DFT (PBEsol) predicts that GaLi2 in Cmcm, No. 63 (+0.5% (010) biaxial strain) has a theoretical band gap of 0.00 eV.